Within r2SCAN+rVV10, S3 Se3 Zr2 (space group Pm) (remark: without LO-TO splitting) is found to have a highest zone-center phonon frequency of 528 cm⁻¹.
Hg1 S1 Sn1 (space group P2₁/m) was studied in r2SCAN+rVV10 (remark: without LO-TO splitting), where its highest zone-center phonon frequency equals 255 cm⁻¹.
Gd3 Mo1 O7 (space group P2₁2₁2₁) was studied in r2SCAN+U (remark: without LO-TO splitting), where its highest zone-center phonon frequency equals 836 cm⁻¹.
Within r2SCAN+U, cubic RbNiF₃ (space group Pm3̄m) (remark: without LO-TO splitting) is found to have a highest zone-center phonon frequency of 388 cm⁻¹.
Within r2SCAN+rVV10, Br6 K1 Pb1 Sc1 (space group P3̄1c) (remark: has imaginary modes; without LO-TO splitting) is found to have a highest zone-center phonon frequency of 259 cm⁻¹.
Within r2SCAN+U, Fe2 Mg1 O6 Sn1 (space group R3) (remark: without LO-TO splitting) is found to have a highest zone-center phonon frequency of 654 cm⁻¹.
Within r2SCAN, Ag1 In1 O8 W2 (space group P2/c) (remark: without LO-TO splitting) is found to have a highest zone-center phonon frequency of 947 cm⁻¹.
Within r2SCAN+rVV10, Br3 Ga1 Li1 (space group P2₁/m) (remark: without LO-TO splitting) is found to have a highest zone-center phonon frequency of 316 cm⁻¹.
Ca4 O9 Ta2 (space group P3̄c1) was studied in r2SCAN (remark: without LO-TO splitting), where its highest zone-center phonon frequency equals 776 cm⁻¹.
Within r2SCAN+U, La1 O8 P2 V1 (space group C2) (remark: without LO-TO splitting) is found to have a highest zone-center phonon frequency of 1152 cm⁻¹.
Within r2SCAN+U, FeV(PO4)2F2 (space group P-1) (remark: without LO-TO splitting) is found to have a highest zone-center phonon frequency of 1131 cm⁻¹.
Fe3Al2Si3O12 (space group Cc) was studied in r2SCAN+U (remark: without LO-TO splitting), where its highest zone-center phonon frequency equals 1040 cm⁻¹.